r2SCAN+rVV10 run on ethanethiol inhibitor adsorbed on uncovered Nb(110), undissociated, 0.81 molecules/nm² (remark: at best metastable, as a reacted form is lower in r2SCAN+rVV10) finished: deformation energy of the surface = 0.10 eV, deformation energy of the adsorbate = 0.03 eV, interaction energy of the deformed adsorbate and surface = -1.94 eV, nonlocal dispersion term of the adsorption energy = -0.34 eV
r2SCAN molecular dynamics run on α-quartz (SiO2) (0001) with 9.7 geminal SiOH/nm², 6.3 OH/nm² replaced by Cl, recoil ejection of SiCl2 from the surface, centre-of-mass kick of 27.9 eV on SiCl2 along the outward normal, anchored by 2 Si-O bonds, Si 3.86 Å under the highest atom, 1.44 nm² cell, 0 K, one trajectory, fragment defined as the kicked atoms plus attached ligands, excluding any that came off finished: greatest force pulling the departing fragment back = 8.81 eV/Å, rise of the departing fragment at the greatest force = 0.95 Å
r2SCAN+rVV10 run on initially clean NiSi(010) (Pnma setting, b the shortest axis) after adsorption of 7.1 O/nm², reaction 1/2 O2(g) → O(surface), surface unit cell of 1.13 nm² (remark: not checked against measurements; a rebuilt layer, which a real surface needn't reach; the starting surface has a lower form) finished: mean reaction energy (from zero up to this coverage) = -4.04 eV, mean reaction energy (from 3.5 per nm² up to this coverage) = -4.20 eV
rev-vdW-DF2//r2SCAN+rVV10 run on α-AlF3(01-12) at its fivefold site, ligand transfer F* + SiCl(CH3)3 → Cl* + SiF(CH3)3, which hands Cl to a top Al atom (originally bonded to 5 F), 1.92 nm² cell (remark: not checked against measurements; the ligand ends on another atom) finished: reaction energy (from the separated reactants to the separated products) = -0.01 eV, desorption energy of the gaseous product = 0.91 eV
CCSD(T)//ωB97X-D3(BJ) run on gas-phase dissociative ionization e⁻ + Si(iBu)Cl3 → Si(iBu)Cl2⁺ + Cl + 2 e⁻ (remark: not checked against measurements) finished: thermochemical threshold energy at 0 K = 11.72 eV
HISS run on cubic InP (F-43m), Ti_In, M_tot = 0 μ_B at q = +1, M_tot = 1 μ_B at q = 0 (remark: such barriers missed their lab check, and real ones can be far lower) finished: classical capture barrier from the configuration-coordinate curves (electron capture at charge +1) = 1.43 eV, Marcus capture barrier (electron capture at charge +1) = 1.22 eV, classical capture barrier from the configuration-coordinate curves (hole capture at charge 0) = 0.02 eV, Marcus capture barrier (hole capture at charge 0) = 0.01 eV
r2SCAN on HSE06 geometries run on m-HfO2, S_O-Ta_Hf complex, charge 0, spin 1/2, on the O site with 3 Hf at a mean 2.08 Å, about C1 symmetry, nucleus: O with 1 Ta at 2.11 Å and 3 Hf at 2.14 to 2.25 Å, 2.11 Å from the atom with the most spin (remark: the sign means little, as η is near 1) finished: quadrupole coupling eQVzz/h of ¹⁷O = -0.89 MHz
r²SCAN run on amorphous In-Zn oxide (In:Zn = 1:5), H atom (of a hydroxyl; nearest O at 0.968 and 1.93 Å; its O has Zn at 1.98 Å (which has 4 O), Zn at 2.01 Å (5 O), Zn at 2.14 Å (5 O)) at interstitial H (charge -1; as a hydroxyl; nearest metals Zn at 2.2 Å, Zn at 2.3 Å, Zn at 2.4 Å, Zn at 2.4 Å and Zn at 2.5 Å) (remark: such values missed their lab check, which had only other elements; a learned potential made the glass; metals trap two of the electrons, and in HSE06 such forms are almost never as stable as charge +1; includes a lasting rearrangement of the glass) finished: quadrupole coupling C_Q of ²H = 0.280 MHz, field-gradient asymmetry η = 0.02
r²SCAN run on non-crystalline In–Ga–Zn oxide with [In]:[Ga]:[Zn] = 4:1:1, Ga atom (bonded to 4 O and 1 H; to 6 O without the defect; 1.74 Å from the defect) at an O vacancy with one H 3.6 Å away (charge -1; as H on metal; the missing O was bonded to 2 In, 1 Ga and 1 Zn; the metals nearest to the vacant site are Zn at 1.8 Å, In at 1.8 Å, Zn at 2.5 Å, In at 2.7 Å and In at 3.5 Å) (remark: such values missed their lab check; a learned potential made the glass; it may ionize in a larger cell; metals trap two of the electrons, and in HSE06 such forms are almost never as stable as charge +1) finished: quadrupole coupling C_Q of ⁷¹Ga = -18.2 MHz, field-gradient asymmetry η = 0.25
HISS run on cubic In2O3, N_O, M_tot = 1 μ_B at q = +2, M_tot = 0 μ_B at q = +1 (remark: one charge is never the lowest (negative U)) finished: mass-weighted displacement ΔQ between the charge states (+2/+1) = 3.36 amu^½ Å, largest displacement of an atom between the charge states (+2/+1) = 0.28 Å
r2SCAN with semicore states run on non-crystalline In–Ga–Zn oxide with [In]:[Ga]:[Zn] = 1:4:1, Ga atom (bonded to 4 O at 1.80 to 1.91 Å), quenched sample no. 6, free of defects (remark: such values missed their lab check; a learned potential made the glass; the sign means little, as η is near 1) finished: quadrupole coupling C_Q of ⁷¹Ga = -23.7 MHz
harmonic transition-state theory on optB88-vdW//rev-vdW-DF2 run on reaction AlH(N(CH3)2)2* → Al(N(CH3)2)2* + H* on Al-terminated NiAl(100) (remark: the same calculation in rev-vdW-DF2 missed its lab check on barriers) finished: log10 of the forward rate constant in s⁻¹ (200 °C) = 7.0, log10 of the forward rate constant in s⁻¹ (300 °C) = 8.1, log10 of the forward rate constant in s⁻¹ (400 °C) = 8.9, log10 of the backward rate constant in s⁻¹ (300 °C, per site at unit coverages) = 9.1, log10 of the reaction probability per collision from the gas (300 °C) = 0.0
r²SCAN run on MoP (P-6m2), vacancy-assisted Rh migration, substituting for Mo, as a complex with a vacant Mo site (remark: not checked against measurements; activation energies built on it missed their lab check) finished: migration barrier (within the (001) plane) = 3.83 eV, upper bound on the migration barrier (in all three dimensions) = 5.30 eV, top of the highest hop in which the guest moves (above the lowest guest-vacancy pair) = 1.52 eV
r²SCAN run on clean Mo(110) surface after addition of 7.2 F/nm², recoil ejection of MoF from the surface, outward normal recoil on the MoF moiety as a whole, bridging ligands shared with neighbours included, surface coordination 10 Mo-Mo/1 Mo-F/2 F-Mo, Mo 1.40 Å down from the highest atom, 0.84 nm² surface cell, 0 K finished: mean Bader charge of the F bonded to it (before the kick) = -0.72 e, mean Bader charge of the Mo bonded to it (before the kick) = 0.18 e
optB88-vdW//rev-vdW-DF2 run on the reaction Si2H6* → 2 SiH3* on Si-terminated tetragonal MoSi2(112) precovered with 2.4 (CH3)3CN per nm², 1.65 nm² cell (remark: the same calculation in rev-vdW-DF2 missed its lab check on clean surfaces' barriers; the clean surface's cell may differ in width) finished: energy of the transition state less that on the clean surface, both relative to the gas = 0.72 eV
optB88-vdW//rev-vdW-DF2 run on splitting of an adsorbed H2 molecule into 2 H adatoms on Cl-precovered Ir(111), Cl coverage 7.8 nm⁻², 1.03 nm² surface supercell (remark: not checked against measurements; the search may have missed a lower arrangement of the layer) finished: reaction energy (each species adsorbed separately) = -0.17 eV